Calculated properties

Q: What does TPSS give for tetragonal Cd2ZnS2Se [I-4m2]?
A: The calculated min. direct gap is 1.253 eV.

Task: estimate the PBE+D3(BJ) result for hexagonal W3MoS4Se4 [P-6m2].
Answer: a-axis length 3.211 Å and c-axis length 24.89 Å